Calculated properties

According to rVV10, rhombohedral AlRuCl6 [R-3m] (+2% strain along the [0001] axis, no transverse cell relaxation) (remark: not the ground state) has a largest local spin magnetic moment μ_spin of 0.751 Bohr magnetons, an energy difference ΔE with respect to the unstrained lattice of 2.501 meV/atom and a uniaxial stress (tension positive) of 1.323 GPa. At the PET-MAD-S 1.6 (machine-learned potential) level, trigonal Mg2CaAsP [P3m1] ((1+1) SL) shows a heat of formation of -1.14 eV per atom. At the PET-OMat-S (machine-learned potential) level, tetragonal AuPd5 [P4/mmm] shows a heat of formation of -0.03 eV per atom. At the DFT-HSE06 level, hexagonal CrV3B8 [P6/mmm] shows a total magnetic moment per atom of 0.09 μB per atom. At the DFT-PBEsol level, rhombohedral Y4Te3 [R-3m] (remark: without LO-TO splitting) shows a highest phonon wavenumber at q = 0 (without LO–TO splitting) of 190 1/cm. At the DFT-r2SCAN level, orthorhombic SnSi5C6 [C222] shows a V/N of 11.1 Å^3/atom. According to DFT-PBEsol, cubic Cu4AuHf [F-43m] (at 4 GPa) has a theoretical bandgap energy of 0.00 eV. At the MACE-MPA-0+D3(BJ) (machine-learned potential) level, rhombohedral ZnCs4AsP [R3m] shows a V/N of 42.4 Å^3/atom. According to HISS+SOC, trigonal PbCaSO6 [P312] has a V/N of 12.1 Å^3/atom. According to DFT-r2SCAN, tetragonal AgCuZr [I4mm] has an in-plane ρ0 × λ (⊥ c) of 18.12 10⁻¹⁶ Ω m² and a ρλ along the c-axis of 65.12 10⁻¹⁶ Ω m². At the DFT (LDA) level, rhombohedral AuBa2Si [R3m] shows a heat of formation of -0.52 eV per atom. According to PET-OMAD-S+D3(BJ) (machine-learned potential), monoclinic MoWSe4 [Cm] (at 2 GPa) has a lowest Γ-point phonon frequency excluding acoustic modes (imaginary reported as negative) of 105.8 1/cm. According to DFT-r2SCAN, cubic FeSi [Pm-3m] (+2% biaxial strain parallel to (001)) (remark: doubtful) has an avg. Fermi velocity vF of 1.568 10⁵ m/s. At the PET-OMat-S (machine-learned potential) level, trigonal Pb2Co2ScCa [P-3m1] shows a heat of formation of -0.19 eV per atom. At the DFT-HSE06 level, tetragonal In3Pd2Rh [P4/mmm] shows a heat of formation of -0.69 eV per atom. According to r2SCAN+rVV10, monoclinic CdPbSnO2Cl2 [Cm] has a V/N of 20.9 Å^3/atom.